r²SCAN+rVV10 run on ordered InSb0.25As0.75 in P-43m finished: wavelength at the reflectance minimum = 430 nm, reflectance at the dip = 36 %
r2SCAN meta-GGA run on MgSe5Y4 in I4/m finished: wavelength at the reflectance minimum = 420 nm, reflectance at the dip = 6 %